RPBE gives ordered Sn1.5Ge0.5C [P3m1, no. 156] a density of states N(E) averaged over approximately EF ± 0.2 eV of 0.219 states/eV per atom.
rev-vdW-DF2 predicts that Mo2ReS8W [Pmm2, no. 25] (+1.2% uniaxial strain along [010]) has a density of states N(E) averaged over approximately EF ± 0.4 eV of 0.237 states/eV per atom, a strain energy of 0.226 meV per atom and a longitudinal stress in uniaxial tension (+) or compression (−) of 0.546 GPa.
revPBE+D3(BJ) predicts that Mg2GeSiN4 [Pc] (+2.25% uniaxial strain along [100]) has a calculated Eg^dir of 3.896 eV.
PBEsol gives ordered In0.75Al0.25N [Cm, no. 8] (+1.5% biaxial strain in the (001) plane) a hole effective mass (harmonic mean over directions) of 0.198 m0, a strain energy of 4.465 meV per atom and an average in-plane stress (tensile positive) of 3.379 GPa.
RPBE predicts that AsMg6Sn [Amm2, no. 38] has a density of states N(E) averaged over approximately EF ± 0.2 eV of 0.374 states/eV per atom.
r2SCAN+D4 predicts that an atomically thin sheet of AsSbSe2Te has an ionization potential (IP) of 5.35 eV.
PBE predicts that LiInPCl [P-6m2] has a volume of 27.0 Å3/atom.
PBEsol gives Al2NbPt [Pmc2_1, no. 26] a D_calc of 9.115 g cm⁻³, a ⟨dNN⟩ of 2.712 Å, a lattice parameter along the a axis of 4.530 Å, a unit-cell parameter b of 5.688 Å, a c lattice constant of 4.835 Å and a mean distance d_avg of the 12 nearest atoms from the Nb site of 2.815 Å.
SevenNet-0 (machine-learned potential) gives GeHf2O8Ti [Cm, no. 8] (-0.5% biaxial strain in the (001) plane) a strain energy of 0.570 meV per atom and an average in-plane stress (tensile positive) of -1.383 GPa.
PBE predicts that hexagonal-diamond Ge (+1.5% shear strain between [1-100] and [0001]) has a ⟨dNN⟩ of 2.489 Å, a min. Ge–1NN distance of 2.488 Å and a maximum distance from Ge to its first-shell neighbors of 2.508 Å.
PBEsol predicts that Ru3Ta [Pm-3m, no. 221] (+1% uniaxial strain along [110]) has a volume of 14.4 Å3/atom.
SevenNet-0 (machine-learned potential) predicts that C6Cs2LiMnN6 [Fm-3m, no. 225] (-3% uniaxial strain along [110], other dimensions held) has a strain energy of 1.639 meV per atom and a longitudinal stress in uniaxial tension (+) or compression (−) of -0.916 GPa.